Simulation summary

Task: estimate the rev-vdW-DF2 result for Cu incorporated on the Ag sublattice (CuAg) in monoclinic La6AgGa (C2/m) (sublattice concentration 1/4) (remark: doubtful: it includes the strain energy of another functional's geometry).
Answer: ΔE_sub 0.30 eV

Task: estimate the r²SCAN result for Ag incorporated on the Ti sublattice (AgTi) (8-fold site) in hexagonal Ti5Si3 (sublattice concentration 1/30).
Answer: lattice constant a 7.443 Å, lattice constant c 5.129 Å, mean dopant-site bond length (CN = 8) 2.655 Å and relative change in volume per atom 0.276 %

Q: What does GGA-PBEsol give for TiOsRuSi (F-43m)?
A: The Voigt-Reuss-Hill Poisson ratio ν_VRH is 0.282.

Task: estimate the LAK result for a neutral Ir vacancy (next to 12 Ir) in Ir7In (Fm-3m) (32-atom cell, Ir-rich) (remark: doubtful: it includes the strain energy of another functional's geometry).
Answer: ΔEf 2.17 eV